[LDA on r2SCAN+rVV10 geometries] unsupported (001) nanosheet comprising 6 cationic layers of orthorhombic Pca21-ZrO2, polarization axis c, 1×2 in-plane supercell with 2 OH⁻ bound to the positively poled face and 2 H⁺ to the negatively poled face, 1 Ge replacing Zr per 53 Å² in the latter's outermost cation layer (remark: not checked against measurements; sensitive to the arrangement of H): doping-induced change in the vacuum level difference (positive polar surface minus negative polar surface) = -0.98 eV
[PBEsol on r2SCAN+rVV10 geometries] unsupported (001) nanosheet comprising 6 cationic layers of orthorhombic Pca21-HfO2, polar axis c, 1×2 cell, with 2 × (OH⁻ added on the positive face and H⁺ added on the negative face), doped with 1 Al for Hf and 1 F for O per 52 Å² cell, dopants in the outermost cation layer at the polarization's negative face (remark: not checked against measurements; sensitive to the arrangement of H): doping-induced change in the vacuum level difference (positive polar surface minus negative polar surface) = -1.01 eV
[r2SCAN on r2SCAN+rVV10 geometries] unsupported (001) nanosheet comprising 6 cationic layers of orthorhombic Pca21-HfO2, polar axis c, 1×2 cell, with 2 × (OH⁻ added on the positive face and H⁺ added on the negative face), doped with 1 N for O and 1 F for O per 52 Å² cell, dopants in the middle layers (remark: not checked against measurements; sensitive to the arrangement of H; its sign can depend on which middle layer the dopants took): doping-induced change in the vacuum level difference (positive polar surface minus negative polar surface) = -0.28 eV
[r2SCAN on r2SCAN+rVV10 geometries] a free-standing (001) film of 6 cation layers cut from polar orthorhombic (Pca21) ZrO2, polar axis c, 1×2 cell, with 2 × (OH⁻ added on the positive face and H⁺ added on the negative face), doped with 1 Sr for Zr and 1 O vacancy per 53 Å² cell, dopants in the outermost cation layer at the polarization's positive face (remark: not checked against measurements; sensitive to the arrangement of H): doping-induced change in the vacuum level difference (positive polar surface minus negative polar surface) = 0.58 eV
[LDA on r2SCAN+rVV10 geometries] a free-standing (001) film of 6 cation layers cut from polar orthorhombic (Pca21) Hf0.5Zr0.5O2, polar axis c, Hf and Zr in alternate planes, 1×2 cell, with 2 × (OH⁻ added on the positive face and H⁺ added on the negative face), doped with 1 Sr for Hf and 1 O vacancy per 53 Å² cell, dopants in the outermost cation layer at the polarization's positive face (remark: not checked against measurements; includes a lasting rearrangement of the host; sensitive to the arrangement of H): doping-induced change in the vacuum level difference (positive polar surface minus negative polar surface) = 0.51 eV
[PBEsol on r2SCAN+rVV10 geometries] unsupported (001) nanosheet comprising 6 cationic layers of orthorhombic Pca21-Hf0.5Zr0.5O2, polar axis c, Hf and Zr in alternate planes, 1×2 cell, with 2 × (OH⁻ added on the positive face and H⁺ added on the negative face), doped with 1 Ge for Hf per 53 Å² cell, dopants in the outermost cation layer at the polarization's negative face (remark: not checked against measurements; includes a lasting rearrangement of the host; sensitive to the arrangement of H): doping-induced change in the vacuum level difference (positive polar surface minus negative polar surface) = -1.25 eV
[PBEsol on r2SCAN+rVV10 geometries] unsupported (001) nanosheet comprising 6 cationic layers of orthorhombic Pca21-HfO2, 1 Ti_Hf per 1×2 surface cell (52 Å²) in cation layer 1 from the P+ surface, 2 × (OH⁻ on P+, H⁺ on P−) adsorbed per cell, polar axis ∥ [001] (remark: not checked against measurements; sensitive to the arrangement of H): doping-induced change in the vacuum level difference (positive polar surface minus negative polar surface) = -0.11 eV
[r2SCAN on r2SCAN+rVV10 geometries] unsupported (001) nanosheet comprising 6 cationic layers of orthorhombic Pca21-Hf0.5Zr0.5O2, polar axis c, Hf and Zr in alternate planes, 1×2 cell, with 2 × (OH⁻ added on the positive face and H⁺ added on the negative face), doped with 1 La for Hf and 1 interstitial H per 53 Å² cell, dopants in the outermost cation layer at the polarization's negative face (remark: not checked against measurements; sensitive to the arrangement of H): doping-induced change in the vacuum level difference (positive polar surface minus negative polar surface) = 0.50 eV
[r2SCAN on r2SCAN+rVV10 geometries] unsupported (001) nanosheet comprising 6 cationic layers of orthorhombic Pca21-HfO2, polar axis along c, 1×2 supercell (52 Å²) with 2 OH⁻ adsorbed on the positive surface and 2 H⁺ on the negative surface, 2 Sm substituting for Hf and 1 oxygen vacancy, dopants in the outermost cation layer of the negative polar surface (remark: not checked against measurements; sensitive to the arrangement of H): doping-induced change in the vacuum level difference (positive polar surface minus negative polar surface) = 0.27 eV
[r2SCAN on r2SCAN+rVV10 geometries] unsupported (001) nanosheet comprising 6 cationic layers of orthorhombic Pca21-HfO2, polar axis along c, 1×2 supercell (52 Å²) with 2 OH⁻ adsorbed on the positive surface and 2 H⁺ on the negative surface, 2 Lu substituting for Hf and 1 oxygen vacancy, dopants in the outermost cation layer of the negative polar surface (remark: not checked against measurements; sensitive to the arrangement of H): doping-induced change in the vacuum level difference (positive polar surface minus negative polar surface) = 0.19 eV
[PBEsol on r2SCAN+rVV10 geometries] a free-standing (100) film of 6 cation layers cut from polar orthorhombic (Pca21) Hf0.5Zr0.5O2, polar axis c, Hf and Zr in alternate planes, 1×2 cell, bare, doped with 2 N for O and 1 O vacancy per 51 Å² cell, dopants in the middle layers (remark: not checked against measurements; the doped film is only metastable; its sign can depend on which middle layer the dopants took): doping-induced shift in the vacuum-level offset (high-E_vac side minus low-E_vac side, as assigned before doping) = -0.19 eV
[r2SCAN on r2SCAN+rVV10 geometries] unsupported (001) nanosheet comprising 6 cationic layers of orthorhombic Pca21-HfO2, polar axis [001], 1×2 slab with 2 OH⁻ added to the positively poled face and 2 H⁺ to the negatively poled face, 1 Hf replaced by Ca and 1 O removed per 52 Å² cell, Ca in the outermost cation layer of the positively poled face (remark: not checked against measurements; sensitive to the arrangement of H): doping-induced change in the vacuum level difference (positive polar surface minus negative polar surface) = 0.82 eV
[r2SCAN+rVV10] unsupported (001) nanosheet comprising 6 cationic layers of orthorhombic Pca21-HfO2, polar c axis, 1×2 supercell, 2 OH⁻ adsorbed on the positive surface and as many H⁺ on the negative, 1 Be substituting for Hf and 1 O vacancy, all per 52 Å² cell, dopants in the central layers (remark: not checked against measurements; the doped film is only metastable; sensitive to the arrangement of H; its sign can depend on which middle layer the dopants took): doping-induced change in the vacuum level difference (positive polar surface minus negative polar surface) = 0.50 eV